DFT-r2SCAN gives V$_{2}$PdCu (space group P4/mmm, No. 123) a volume of 13.2 Å³/atom. r²SCAN+D3(BJ)-ATM predicts that LaBi$_{2}$O$_{4}$Br (space group P4/mmm, No. 123) (-1.6% strain applied along the [100] axis) has a strain energy of 1.759 meV/atom and a stress along the uniaxial loading direction (positive for tension) of -1.910 GPa. DFT-r2SCAN gives CsRbGeBr$_{4}$ (space group I4mm, No. 107) (+2% (110) biaxial strain) (remark: without LO-TO splitting) a highest Γ-point phonon frequency of 128 cm^-1. DFT (LDA) predicts that HfV$_{3}$S$_{3}$Se$_{5}$ (space group Pm, No. 6) (in the HfPt$_{3}$S$_{3}$Se$_{5}$ lattice) has a near-Fermi-level density of states (DOS, window half-width ≈ 0.4 eV) of 0.748 states/eV per atom, a spin polarisation in the vicinity of the Fermi level of 58.77 % and a maximum local spin moment of 1.176 Bohr magnetons. DFT-HSE06 gives Hf$_{3}$VC$_{4}$ (space group Pmmm, No. 47) (in the Hf$_{3}$TaC$_{4}$ lattice) a near-Fermi-level density of states (DOS, window half-width ≈ 0.2 eV) of 0.234 states/eV per atom. DFT-r2SCAN gives MoSi$_{5}$Sn$_{6}$ (space group P3m1, No. 156) a volume of 27.8 Å³/atom. TM gives SrLaPd$_{4}$As$_{4}$ (space group Cmmm, No. 65) a near-Fermi-level density of states (DOS, window half-width ≈ 0.4 eV) of 0.372 states/eV per atom. rSCAN gives K2HfH6 (space group P-62m) (+1.5% biaxial strain in the (0001) plane) a theoretical minimum direct band gap of 4.510 eV.